Cu at the Ir(111)/α-Al2O3(0001) coincidence interface with Al-terminated α-Al2O3, solute occupying the most open Ir site, one per 0.77 nm², surface cells matched 3:1, rotated by 30°, Al2O3 strained -1.1% and -1.1% by DFT-r2SCAN (remark: not checked against measurements; an idealized interface, with no sites tried inside the Al2O3; the cell's two interfaces act on each other across the thin layer) => segregation energy relative to a substitutional site in bulk Ir (negative = favorable segregation) -0.42 eV
Ta-doped Σ9 (114)[1-10] symmetric tilt grain boundary of fcc Ir, solute swapped for an Ir atom 2.9 Å from the plane of the boundary, one per 1.25 nm² of boundary area by DFT-r2SCAN (remark: this method missed its lab check) => segregation energy relative to a substitutional site in bulk Ir (negative = favorable segregation) -0.14 eV